Calculated properties

- orthorhombic TaVGe2 in Pbam, spin polarization neglected: DFT-r2SCAN E_f -0.19 eV/atom